Calculated properties

AlOsNCl6 (Pc, No. 7), interstitial H | the study of a defect in DD-RSH-CAM (with r2SCAN+rVV10's lattice and size correction) | interstitial hydrogen's donor level below the conduction-band bottom, by DD-RSH-CAM 4.19 eV | defect's acceptor level by DD-RSH-CAM, above the valence-band top 3.86 eV | defect's deepest level by DD-RSH-CAM, from the nearer band edge 1.98 eV | formation energy of interstitial H⁺ at the valence-band top, from H2 gas, by DD-RSH-CAM -1.28 eV
chalcopyrite BeGeAs2(116) surface | r2SCAN | surface energy 1.00 J/m²
full-Heusler Co2TiGa(110) surface | r2SCAN | surface energy 2.30 J/m²
NiSi3(01-18) surface (R-3m, No. 166), treated as non-magnetic | r2SCAN | surface energy 1.30 J/m²
CrB-type titanium monoboride | r2SCAN | bulk modulus 216 GPa
CuAl3PN5 (P21, No. 4) | r2SCAN+rVV10 | shear modulus 120 GPa | Young's modulus 305 GPa
CsSbSe2 (C2/c, No. 15), Sn replacing Sb | r2SCAN, against HSE06's band edges | defect's acceptor level, above the valence-band top 1.27 eV | defect's deepest level, from the nearer band edge 1.23 eV
TbEr3Br6 (P2/m, No. 10) | r2SCAN+rVV10 | bulk modulus 14 GPa
Cu9Al (Pbcm) | PBEsol | shear modulus 54 GPa | Young's modulus 145 GPa
Pd2TlH (I-4m2, No. 119) | r2SCAN+rVV10 | net moment 0.00 μB per atom
MoB2 (molybdenum diboride) (R-3m, No. 166), (10-11) facet | r2SCAN | work function 4.36 eV
TlV3O8 (P21/m) | r2SCAN+rVV10 | computed band gap 1.76 eV